First-principles data

Q: What does DFT-r2SCAN give for TiZnInGa [Pmmm]?
A: The calculated band gap is 0.00 eV.